DFT results

We ran r2SCAN+rVV10 on rhombohedral Ba₃Al₃P₅ in R3̄c, No. 167 and found that its bulk modulus is 45 GPa.

When CaGaAl in P-6m2 is calculated with r2SCAN, the permittivity at 633 nm (ε1) is 0.41 and the permittivity at 633 nm (ε2) is 31.

We ran r2SCAN on ScMg3 in Pm-3m and found that its mean Bader basin volume (Sc) is 18.6 Å³ and its mean Bader basin volume (Mg) is 24.3 Å³.

When orthorhombic Ag₂SeO₄ in Fddd, No. 70 is calculated with r2SCAN, the field gradient Vzz (Ag) is -7.05 ×10²¹ V/m², the field gradient's asymmetry (Ag) is 0.21, the field gradient Vzz (Se) is -0.198 ×10²¹ V/m², the field gradient's asymmetry (Se) is 0.55, the field gradient Vzz (O) is 17.0 ×10²¹ V/m² and the field gradient's asymmetry (O) is 0.20.

We ran r2SCAN+rVV10 on monoclinic TlScGeSe₃ in P2₁/m, No. 11 and found that its mean Bader basin volume (Tl) is 30.2 Å³, its mean Bader basin volume (Sc) is 10.7 Å³, its mean Bader basin volume (Ge) is 18.4 Å³ and its mean Bader basin volume (Se) is 32.6 Å³.

When triclinic C₁₀H₁₀Br₂Cu₂N₂ in P1̄, No. 2 is calculated with r2SCAN+rVV10, the volume is 10.6 Å³ per atom.

We ran r2SCAN+U+rVV10 on trigonal RbMn₂PuBr₈ in P3̄, No. 147 and found that its net magnetic moment is 0.00 μB per atom.

When triclinic Ag₂Zn₂Ga₅ in P1̄, No. 2 is calculated with r2SCAN, the calculated band gap is 0.00 eV.